Computed values

Compound	Space group	System	Theory	Remark	Result
diamond cubic Si	Fd-3m	interstitial W, net spin 1 μB at charge +1 and 0 μB at charge 0	HISS	other motions may carry the capture; such barriers missed their lab check, and real ones can be far lower	Marcus electron-capture barrier, q = +1 1.34 eV
Al(dmap)(CH3) adsorbed on Al-terminated θ-CuAl2(001) precovered with 10.9 O per nm²	-	1.83 nm² cell, dmap: 1-dimethylamino-2-propoxide	rev-vdW-DF2	the surface itself rearranges; the layer rearranges into a lower form than its reference	shortest bond between an Al atom of the adsorbate and an Al atom of the surface 2.74 angstrom; minimum adsorbate–surface O–Al distance 1.91 angstrom; Al-C bond length of the adsorbed species 1.98 angstrom; maximum C–C bond distance in the adsorbate 1.53 angstrom; Al-O bond length of the adsorbed species 1.87 angstrom; C-O bond length of the adsorbed species 1.46 angstrom